Calculated properties

Compound  Symmetry  Functional  Largest persistent d-electron local moment in the paramagnet [μB]  Highest instantaneous on-site magnetic moment of the d electrons [μB]  Quasiparticle mass enhancement
Pd<sub>5</sub>Pt<sub>6</sub>Si  Cmmm, orthorhombic  PBEsol+DMFT  0.075  0.785  1.055
Al<sub>3</sub>Co<sub>4</sub>Si  P4/mmm, tetragonal  PBEsol+DMFT  0.249  1.324  1.488
B20 CrGe  P2<sub>1</sub>3, cubic  PBEsol+DMFT  0.907  2.196  1.967
Hf<sub>2</sub>VTiS<sub>8</sub>  P-3m1, trigonal  PBEsol+DMFT  0.883  1.885  1.814